Simulation summary

Task: estimate the LDA result for ordered Ta$_{0.5}$Nb$_{1.5}$Se$_{1.5}$S$_{1.5}$ in Pm (remark: doubtful: it includes the strain energy of another functional's geometry).
Answer: mixing enthalpy with respect to Pm Nb$_{4}$Se$_{3}$S$_{3}$ and Pm Ta$_{4}$Se$_{3}$S$_{3}$ -2.027 meV atom⁻¹